## cubic aluminum nitride (F-43m, cubic), four-layer hexagonal inclusion on (111), both boundaries taken together
LDA on r2SCAN geometries results
remark: not checked against measurements
fault energy per unit area: -309 mJ/m²

## hexagonal cobalt (P6$_{3}$/mmc, hexagonal), alternating A- and B-type close-packed steps on the (0001) surface, unreconstructed monatomic steps, vicinal (01-18) surface, terrace width 8.5 Å, averaged over the two alternating steps
LDA on rescaled PBEsol geometries results
remark: such dipoles came out smaller than the few measured ones
step dipole moment per repeat unit (positive when it reduces the work function): 0.178 D

## bare Pt(111), reaction Hacac → acac* + H* (by O-H scission; Hacac = acetylacetone (enol)), 1.07 nm² cell, gas at 10 Pa
transition-state theory on optB88-vdW//r2SCAN+rVV10 results
remark: r2SCAN+rVV10 missed its lab check on sticking probabilities; its electronic state is in doubt
Arrhenius parameter E$_{a}$ for the rate constant from the adsorbed state at 250 °C: 0.52 eV
decadic logarithm of the rate coefficient in s⁻¹ for reaction out of the adsorbed state at 250 °C: 9.8
log10 of the reverse rate constant in s⁻¹ at 250 °C: 11.4
log10 of the reactive sticking coefficient at 250 °C: -0.1

## the reaction Ni(Cp)* → Ni* + (Cp)* on Al/Ni-terminated NiAl(110) precovered with 2.4 Ni(Cp) per nm², 1.64 nm² cell
harmonic transition-state theory on RPBE//rev-vdW-DF2 results
remark: the barrier may be too high, as the path starts above the reactants' lowest state; the saddle has no imaginary mode on a rigid slab; a lower path may have been missed; DFT didn't follow the whole path
base-10 logarithm of the forward reaction rate constant in s⁻¹ at 200 °C: -0.4
base-10 logarithm of the forward reaction rate constant in s⁻¹ at 300 °C: 1.9
base-10 logarithm of the forward reaction rate constant in s⁻¹ at 400 °C: 3.6
base-10 logarithm of the per-site reverse rate constant in s⁻¹ at 300 °C and unit coverages: 11.0

## V_O in a-Ga-Zn-O (Ga:Zn = 2:1)
DD-PBE0 results
remark: a learned potential made the glass; not checked against measurements
standard deviation over samples of the long-range migration barrier from the deepest site, charge +2: 0.28 eV

## monoclinic (P21/c) ZrO2 with Ge on 6.25% of the cation sites, clamped to the polar phase's (111) plane at -2% biaxial strain, in its own lowest orientation, one quasi-random Zr30Ge2O64 cell
HSE06 on r2SCAN+rVV10 geometries results
remark: not checked against measurements; the monoclinic phase is strongly distorted
energy above the polar Pca2_1 film: -44.4 meV per formula unit

## clean (10-10) facet of wurtzite-structure ZnO, reaction Zn(acac)* + Hacac(g) → Zn(acac)2* + H* (on O) at a top Zn atom (originally bonded to 3 O), surface unit cell of 1.34 nm²
rev-vdW-DF2//r2SCAN+rVV10 results
remark: not checked against measurements; a state may be metastable; crowded by its periodic images
reaction energy of ligand uptake: -1.35 eV

## La-doped wurtzite Al$_{0.67}$Sc$_{0.33}$N with La on 2.08% of cation sites, zero stress, one Al$_{31}$Sc$_{16}$LaN$_{48}$ special quasirandom structure (SQS)
r2SCAN results
remark: the same calculation in r2SCAN+rVV10 missed its lab check
ε$_{∞}$,⊥: 5.09
ε$_{∞}$,∥: 5.28

## dissociation step AlH(N(CH$_{3}$)$_{3}$)(ad) → AlH(ad) + N(CH$_{3}$)$_{3}$(ad) on the Ir(111) slab
r2SCAN+rVV10//rev-vdW-DF2 results
remark: the same calculation in rev-vdW-DF2 missed its lab check; a bond is so stretched that an adsorbate may be little more than its pieces; the barrier may be far too high, as the path may not begin at the reactant's lowest pose
transition-state energy relative to the adsorbed reactant: 1.67 eV

## amorphous Si$_{3}$N$_{4}$ surface with 4.3 NH$_{2}$ and 4.3 NH groups per nm², surface Si atom (bonded to 4 N, and to O of the adsorbate; 1.7 Å below the adsorbate-free surface's top heavy atom) beside intact adsorbed MeCHO, adsorption density 0.86 nm⁻²
r2SCAN ΔSCF on r2SCAN+rVV10 geometries results
remark: its lab check passed, but had no case like this; one small patch, and a learned potential made the glass; the surface is metastable, as it has a lower form; at best metastable, as a reacted form is lower
Si 2p3/2 BE (vs. E$_{vac}$ of the adsorbate-free surface, one-point calibration to experiment): 105.40 eV
XPS chemical shift of Si 2p3/2 from the substrate component: 0.17 eV
initial-state component of the Si 2p3/2 binding energy shift with respect to the substrate line: 0.14 eV
Si 2p3/2 XPS shift due to final-state effects, measured from the substrate's own peak: 0.03 eV

## polar orthorhombic HfO$_{2}$ (space group 29) with cation-site In at 6.25% and compensating O vacancies on 1.56% of the O sublattice, fully relaxed at zero stress, one Hf$_{30}$In$_{2}$O$_{63}$ special quasirandom structure, uniform switching path that exchanges the polar and spacer layers
LDA results
remark: not checked against measurements
energy of the polarization-reversed state with respect to the starting state, for a fixed dopant arrangement: 10.0 meV per formula unit
P$_{s}$ along c (ΔP/2): 52.9 μC/cm²

## asymmetric 61.9° grain boundary (1 -5 5)/(-7 -1 1) (Σ17) in L12 Zr3Al
r2SCAN results
remark: may depend on the cell's size
maximum interstitial hole radius, hole centre to nearest atom centre: 2.53 Å

## sinoite (disilicon dinitride oxide), H in an interstitial position (H$_{i}$), charge 0, spin 1/2, about Cs symmetry, nucleus: N with 3 Si at 1.72 to 1.73 Å, 2.92 Å from the atom with the most spin, mean of 2 alike
PBEsol on HSE06 geometries results
remark: this charge is never the stable one
isotropic hyperfine parameter A$_{iso}$ of ¹⁴N: 0.33 MHz
nitrogen-14 anisotropic hyperfine parameter (A∥ − a)/2: 0.49 MHz
¹⁴N nuclear quadrupole coupling constant: -2.10 MHz
integrated spin magnetization in the atom's Voronoi volume: 0.007 electrons

## amorphous Ga-Zn oxide (Ga:Zn = 1:1), O atom (bonded to 2 Ga and 1 Zn; to 2 Ga and 2 Zn without the defect; 3.83 Å from the defect) at interstitial H (charge -1; as a hydroxyl; nearest metals Ga at 2.2 Å, Ga at 2.4 Å, Zn at 2.4 Å, Zn at 2.6 Å and Zn at 2.7 Å)
LAK on r2SCAN geometries results
remark: such values missed their lab check; a learned potential made the glass; metals trap two of the electrons, and in HSE06 such forms are almost never as stable as charge +1; includes a lasting rearrangement of the glass
¹⁷O quadrupolar coupling constant C_Q: -3.67 MHz

## cubic ruthenium (Fm-3m, cubic), lead replacing ruthenium at the intrinsic stacking fault on the (111) plane, bulk site taken as the zero of energy
RPBE on rescaled r2SCAN geometries (VASP) results
remark: not checked against measurements; the reference site may not be converged
relative energy of the site with local hexagonal stacking at a distance of 1.1 Å from the middle of the fault: 0.964 eV
site energy ΔE in a cubic (ABC) stacking environment, 3.2 Å from the central plane of the planar defect: 0.269 eV
site energy ΔE in a cubic (ABC) stacking environment, 5.4 Å from the central plane of the planar defect: -0.068 eV

## bare (-111) surface of monoclinic HfO$_{2}$, O atom (bonded to 2 H, and to Hf of the surface; donating an H bond to O) of intact adsorbed H2O, adsorption density 0.76 nm⁻²
HSE06 ΔSCF on r2SCAN+rVV10 geometries results
remark: not checked against measurements; at best metastable, as a reacted form is lower
O 1s chemical shift referenced to the oxygen atom bonded to 2 H in the free H$_{2}$O molecule: -1.70 eV